First-principles data

Crystal & Symmetry & System & Method & Remark & Result \\
\hline
Cu$_{2}$GaZn$_{3}$ & P-4m2 & - & MACE-MPA-0 (machine-learned potential) & - & compression modulus 71 GPa \\
HfZrAu8 & P4/m & - & r2SCAN & without LO-TO splitting & highest Γ-point phonon frequency 176 cm-1 \\
NaIO$_{3}$ (sodium iodate) & Pmn2$_{1}$ & - & HSE06 & - & theoretical direct band gap 3.177 eV; median optical transition energy 7.186 eV \\
Ba3NP & P63/mmc & - & r2SCAN+SOC & - & formation energy -0.93 eV/atom \\
ordered Cs$_{0.5}$Rb$_{1.5}$TlAgTe$_{2}$ & Pm & - & PBEsol & - & minimum optical phonon frequency ω$_{min}$ at the Γ point (imaginary modes negative) 21.32 cm-1; one-third of the trace of the high-frequency dielectric tensor 7.280; direction-averaged n(0) 2.698 \\
TiAu$_{5}$ & Cmmm & at 20 GPa & HSEsol & - & average DOS within approximately ±0.2 eV of the Fermi level 0.342 states/eV per atom; spin polarization near the Fermi level 8.94 %; largest on-site spin moment 0.801 μ_B \\
Ba6HfO8 & Fm-3m & at 2 GPa & r2SCAN & - & minimum optical phonon frequency ω$_{min}$ at the Γ point (imaginary modes negative) 27.08 cm-1; one-third of the trace of the high-frequency dielectric tensor 3.671; direction-averaged n(0) 1.916; optical birefringence (extraordinary minus ordinary) 0.000 \\
Cs2TeCl4I2 & I4/mmm & - & RS-DDH & - & theoretical VBM–CBM gap 3.03 eV \\